Simulation summary

According to PBE0@PBE, CdHgZn2S4 [Cm] (-3.6% biaxial strain in the (010) plane) has a computed band gap of 2.6 eV.